{"compound": "Mn2AlSb", "system": "film with its surfaces parallel to the (100) planes, about 10 Å thick (on the ordered crystal's own axes)", "method": "GGA-PBE", "density of states within about 0.2 eV of the Fermi level [states/eV per atom]": 0.708, "spin polarisation near the Fermi level [%]": -41.79, "largest spin moment on one atom [μB]": 3.255}
{"compound": "orthorhombic Ag2PdSn (100)", "space_group": "Pmmn, No. 59", "system": "4.6 Å film", "method": "GGA-PBE", "density of states within about 0.2 eV of the Fermi level [states/eV per atom]": 0.540}
{"compound": "L21 MnNi2Sb (110)", "system": "6.3 Å film", "method": "GGA-PBEsol", "density of states within about 0.2 eV of the Fermi level [states/eV per atom]": 0.711, "spin polarisation near the Fermi level [%]": -15.40, "largest spin moment on one atom [μB]": 3.775}
{"compound": "rock-salt hafnium carbide (110)", "space_group": "Fm-3m, No. 225", "system": "9.7 Å film", "method": "GGA-PBEsol", "density of states within about 0.2 eV of the Fermi level [states/eV per atom]": 0.313}